First-principles data

Formula  Space group  Functional  Remark  Energy of mixing from MgPb3S3Se and MgPb3Te3Se in the Cm structure [meV/atom]
MgPb3TeS2Se  P1, #1  HSE06  doubtful: it includes the strain energy of another functional's geometry  39.28